DFT results

With r2SCAN meta-GGA, we obtain for TmAg2Zn (Fm-3m) a density of 9.92 g/cm³, an energy above competing phases of 100 meV/atom and a states at Fermi level of 0.55 per eV per atom.